compound; case; functional; remark; ΔG_RC relative to isolated reactants (T = 25 °C) [kJ mol⁻¹]; relative Gibbs energy of intermediate 1 (adduct, 25 °C, separated reactants = 0) [kJ mol⁻¹]; G(TS2) − G(separated reactants) for the Si–O bond-forming and H-transfer step at 25 °C [kJ mol⁻¹]; G(INT2, adduct) − G(separated reactants) at 25 °C [kJ mol⁻¹]; Gibbs free energy change from the isolated reactants to transition state 3 (silicon–oxygen bond scission) at 25 °C [kJ mol⁻¹]; G_rel of the 3rd intermediate (adduct, T = 25 °C, zero at isolated reactants) [kJ mol⁻¹]
Si-H bond oxidation of SiF3-H by H2O2 together with F⁻ in water; 3 further explicit waters, etchant at 1 mol/L, its parts already together, multistep oxidation; DLPNO-CCSD(T)/CBS//B3LYP-D4 plus ωB97M-V/SMD solvation; this method missed its lab check; 23.7; 20.7; 37.8; 12.4; 14.1; 4.5